* Si₆Ge₅Sn (P1): HSE06@PBE calculated widest gap near the Fermi level 0.865 eV, calculated gap between filled and empty levels 0.865 eV
* GeTiO₄ (Cmmm), Sc substitutional on Ti, 1 in 4: GGA-PBE lattice constant a 6.482 Å, lattice constant b 6.577 Å, lattice constant c 2.950 Å, mean distance from the doped site to its 6 nearest neighbours 2.076 Å, change in volume per atom 2.248 %